Computed values

ScAgCdAl [F-43m] by PBEsol => enthalpy of formation -0.25 eV per atom
tetragonal iron(II) selenide (FeSe) [P4/nmm, no. 129], free-standing 2D crystal, layer number N = 1 by rev-vdW-DF2 (remark: doubtful) => enthalpy of formation -0.20 eV per atom
trigonal MoWNb [P3m1, no. 156] by PBE (remark: doubtful: it includes the strain energy of another functional's geometry) => enthalpy of formation -0.07 eV per atom
monoclinic InAl2Sc3N6 [C2/m, no. 12] by optB88-vdW (remark: doubtful: it includes the strain energy of another functional's geometry) => enthalpy of formation -1.44 eV per atom
orthorhombic NbTiSrBaO6 [Pmmm, no. 47] by PBEsol => enthalpy of formation -3.11 eV per atom
cubic AlCsS2 [Fd-3m, no. 227] by r2SCAN (remark: doubtful: it includes the strain energy of another functional's geometry) => enthalpy of formation -1.32 eV per atom
monoclinic VHfSe4 [C2/m, no. 12] by MACE-MPA-0 (machine-learned potential) (remark: doubtful: it includes the strain energy of another functional's geometry) => enthalpy of formation -0.97 eV per atom
monoclinic ordered Ta0.5Nb0.5P [Pc, no. 7] by rev-vdW-DF2 (remark: doubtful: it includes the strain energy of another functional's geometry) => enthalpy of formation -0.99 eV per atom
monoclinic PbSiGe2 [Cm, no. 8] by PET-OMAD-S (machine-learned potential) => enthalpy of formation 0.20 eV per atom
trigonal Cs3As2I9 [P-3m1, no. 164] by PBEsol => enthalpy of formation -1.21 eV per atom
tetragonal ordered PbS0.5Se0.5 [P4/mmm, no. 123] by r2SCAN => enthalpy of formation -0.67 eV per atom
orthorhombic ZnHg2Te3 [Imm2, no. 44] by PBE => enthalpy of formation -0.26 eV per atom